Q: What does hybrid DFT (HSE06) give for the point defect Pd_In in bixbyite In₂O₃ (space group Ia3̄, no. 206) (charge 0, spin 1/2, on the In site with 6 O at a mean 2.18 Å, about Ci symmetry, nucleus: In with 6 O at 2.14 to 2.24 Å, 3.35 Å from the atom with the most spin, mean of 2 alike, the higher in axial coupling's size of 2 such) (remark: the sign means little, as η is near 1)?
A: The indium-115 quadrupole coupling constant eQV_zz/h is -74.7 MHz and the electric field gradient asymmetry parameter is 0.95.